Computed values

## Mg$_{3}$Y$_{3}$IrPt$_{2}$ in P31m, Mg$_{Y}$[0] defect, calculated in a cell of 27 atoms
r2SCAN+SOC results
DOS within ~0.4 eV of E$_{F}$: 0.564 states/eV per atom

## ordered Ta$_{0.5}$Nb$_{0.5}$Ni in Imma
vdW-DF2 results
DOS within ~0.4 eV of E$_{F}$: 0.717 states/eV per atom
enthalpy of mixing ΔH$_{mix}$ from the P4/nmm end members TaNi and NbNi: -0.079 meV/atom

## La$_{3}$Co$_{3}$Sb in P6$_{3}$/m, Bi$_{Sb}$ defect, 1 of 4 replaced
PBEsol results
DOS within ~0.4 eV of E$_{F}$: 1.190 states/eV per atom
near-E$_{F}$ spin polarization: -40.44 %
M$_{tot}$ per cell: 8.237 Bohr magnetons
max. atomic spin moment m$_{s}$: 1.002 Bohr magnetons

## RuSn$_{2}$ in I4/mcm, Bi$_{Ru}$ defect, 1 of 8 replaced
PBEsol results
DOS within ~0.4 eV of E$_{F}$: 0.526 states/eV per atom

## ScZrZn$_{2}$ in Fm$\bar{3}$m, Zr$_{Sc}$[0] defect, calculated in a cell of 32 atoms
PBEsol results
DOS within ~0.4 eV of E$_{F}$: 0.822 states/eV per atom

## Pt$_{6}$AgIn in P4/mmm
r2SCAN results
DOS within ~0.4 eV of E$_{F}$: 0.776 states/eV per atom

## Ti$_{3}$TaNb$_{2}$GeSi$_{2}$ in Amm2
LDA (VWN) results
DOS within ~0.4 eV of E$_{F}$: 0.783 states/eV per atom

## Ba3Ru2O8 in R-3m
PBEsol results
remark: doubtful: the average over energy may be far from the value at the Fermi level itself, and can even change the other way
DOS within ~0.4 eV of E$_{F}$: 0.526 states/eV per atom

## Ru$_{2}$O$_{5}$ in C2/c, C$_{O}$ defect (site 3 of 3), 1 of 20 replaced
HSE12 results
DOS within ~0.4 eV of E$_{F}$: 0.163 states/eV per atom

## ordered Mg$_{7}$In$_{0.5}$Ga$_{0.5}$ in P4/mmm, Pb$_{Ga}$ defect, 1 of 4 replaced
optB88-vdW results
remark: doubtful
DOS within ~0.4 eV of E$_{F}$: 0.366 states/eV per atom

## Sc4CNO2 in I4/mmm, Zr substituting for Sc (next to 1 C, 1 N and 4 O), 1 in 16
HSE06 results
DOS within ~0.4 eV of E$_{F}$: 0.169 states/eV per atom

## Co21Ni2Pt in Immm
r2SCAN results
DOS within ~0.4 eV of E$_{F}$: 0.868 states/eV per atom
near-E$_{F}$ spin polarization: -69.88 %
max. atomic spin moment m$_{s}$: 1.986 Bohr magnetons
enthalpy of mixing ΔH$_{mix}$ from the Fm$\bar{3}$m end members Co$_{7}$Pt and Co$_{7}$Ni: 1.195 meV/atom

## LiSr3IrO6 in R-3c, Pd substituting for Ir, 1 in 4
LDA results
DOS within ~0.4 eV of E$_{F}$: 0.382 states/eV per atom
near-E$_{F}$ spin polarization: -24.25 %
M$_{tot}$ per cell: 4.864 Bohr magnetons
max. atomic spin moment m$_{s}$: 1.107 Bohr magnetons

## Sn$_{2}$Si$_{4}$CGe$_{5}$ in R3, O$_{i}$[0] defect, calculated in a cell of 24 atoms
PBEsol results
DOS within ~0.4 eV of E$_{F}$: 0.141 states/eV per atom

## PuFe$_{3}$B$_{2}$ in P6/mmm
r2SCAN-L results
remark: doubtful
DOS within ~0.4 eV of E$_{F}$: 1.096 states/eV per atom
near-E$_{F}$ spin polarization: 65.77 %
max. atomic spin moment m$_{s}$: 4.718 Bohr magnetons

## Hf$_{4}$NbS$_{10}$ in C2/m
LDA results
DOS within ~0.4 eV of E$_{F}$: 0.283 states/eV per atom

## Sc5CSe4 in I4/m, neutral Sc vacancy (6-fold site), 30-atom cell
HSE12s results
DOS within ~0.4 eV of E$_{F}$: 0.348 states/eV per atom

## Ca$_{4}$CuGa in I422, v$_{Ga}$[0] defect, calculated in a cell of 24 atoms
r2SCAN results
DOS within ~0.4 eV of E$_{F}$: 0.807 states/eV per atom

## Ti$_{5}$NbAl$_{2}$C$_{4}$ in P$\bar{3}$m1
PBEsol results
DOS within ~0.4 eV of E$_{F}$: 0.334 states/eV per atom
Hill shear modulus: 130.1 GPa
Hill Young's modulus E$_{H}$: 311.2 GPa
single-crystal elastic constant C11: 359.4 GPa
single-crystal elastic constant C12: 83.33 GPa
single-crystal elastic constant C13: 90.60 GPa

## Ba$_{3}$Sc$_{2}$NbO$_{9}$ in P$\bar{3}$m1, v$_{Ba}$[0] defect (site 1 of 2), calculated in a cell of 30 atoms
r2SCAN results
DOS within ~0.4 eV of E$_{F}$: 0.696 states/eV per atom

## corundum-type dititanium trioxide, Cd$_{Ti}$ defect, 1 of 16 replaced
MS-PBEl results
DOS within ~0.4 eV of E$_{F}$: 0.416 states/eV per atom

## Ti$_{2}$In$_{5}$ in P4/mbm, Nb$_{In}$ defect (site 2 of 2), 10% Nb doping
HSE06 results
DOS within ~0.4 eV of E$_{F}$: 0.568 states/eV per atom

## barium iridium trioxide in C2/c, La$_{Ba}$ defect (10-fold site), 1 of 6 replaced
PBEsol results
DOS within ~0.4 eV of E$_{F}$: 0.576 states/eV per atom

## Mn$_{2}$Ni$_{3}$Si in P6$_{3}$/mmc, Sn$_{Si}$ defect, 1 of 6 replaced
r2SCAN results
DOS within ~0.4 eV of E$_{F}$: 0.473 states/eV per atom
near-E$_{F}$ spin polarization: -10.48 %
M$_{tot}$ per cell: 52.99 Bohr magnetons
max. atomic spin moment m$_{s}$: 3.979 Bohr magnetons

## TaWSSe$_{3}$ in Cm, Sc$_{Ta}$ defect (next to 1 S and 5 Se), 1 of 4 replaced
HSE06+D3(BJ) results
DOS within ~0.4 eV of E$_{F}$: 0.140 states/eV per atom

## TiTa$_{5}$ in P2$_{1}$/m
OFR2 results
DOS within ~0.4 eV of E$_{F}$: 1.438 states/eV per atom

## ThSi2-type yttrium disilicide in I4$_{1}$/amd, Ag$_{Y}$ defect, 10% Ag doping
r2SCAN+D3(BJ)-ATM results
DOS within ~0.4 eV of E$_{F}$: 0.412 states/eV per atom

## WMo$_{2}$C$_{3}$ in P$\bar{6}$2m, Ge$_{C}$ defect, 1 of 18 replaced
PBEsol results
DOS within ~0.4 eV of E$_{F}$: 0.239 states/eV per atom

## rock-salt zirconium(IV) carbide in Fm$\bar{3}$m, Ir$_{Zr}$ defect, 1 of 16 replaced
LDA+U+SOC results
DOS within ~0.4 eV of E$_{F}$: 0.272 states/eV per atom

## La2Ni4GeSi3 in P-4m2, neutral Si vacancy (4-fold site), 30-atom cell
r2SCAN results
DOS within ~0.4 eV of E$_{F}$: 0.662 states/eV per atom

## Ba$_{2}$IrPtGe in P4/nmm, Ga$_{Ge}$ defect, 12.5% Ga doping
SOGGA results
DOS within ~0.4 eV of E$_{F}$: 0.396 states/eV per atom

## NbW$_{3}$S$_{6}$Se$_{2}$ in P3m1, v$_{Nb}$[0] defect, calculated in a cell of 48 atoms
r2SCAN-L results
DOS within ~0.4 eV of E$_{F}$: 0.157 states/eV per atom